Calculated properties

Calculations on Ga(Li) in LiNbO3-type lithium metatantalate with HSE06 hybrid DFT (remark: the host's gap is unsure) yield a transition level below conduction band (+2/0) of 0.36 eV.

Calculations on the gas-phase protolysis Ta((CH3)3CN)(N(CH3)2)3 + (CH3)2NNH2 → Ta(CH3N(CH3)NH)((CH3)3CN)(N(CH3)2)2 + HN(CH3)2 with PW6B95-D3(BJ)//ωB97X-D3(BJ) (remark: the same calculation in ωB97M-V missed its lab check on transition metals' reaction enthalpies) yield a reaction enthalpy at 298 K of -36.6 kJ/mol.

Calculations on O interstitial in amorphous In-Ga-Zn-O (In:Ga:Zn = 4:1:1) (at a site where it rests at charge 0 as a peroxide ion, with O bonded to Zn at 2.01 Å, In at 2.21 Å, In at 2.65 Å, and O bonded to In at 2.20 Å, In at 2.26 Å) with r2SCAN meta-GGA (remark: a learned potential made the glass; not checked against measurements, and a related check on crystals missed; a single hole may be bound too weakly; one site in one model; includes a lasting rearrangement of the glass) yield an effective correlation energy U of -0.72 eV.

Calculations on gaseous Ir(iPr-amd)(CO) (name: carbonyl(N,N'-diisopropylacetamidinato)iridium) with binary-encounter-Bethe (BEB) theory on G0W0 levels//ωB97X-D3(BJ) (remark: not checked against measurements) yield a total electron-impact ionization cross section at 8 eV of 0.493 Å², a total electron-impact ionization cross section at 10 eV of 2.00 Å², a total electron-impact ionization cross section at 12 eV of 3.76 Å², a total electron-impact ionization cross section at 15 eV of 7.63 Å², a total electron-impact ionization cross section at 20 eV of 15.9 Å² and a total electron-impact ionization cross section at 30 eV of 27.6 Å².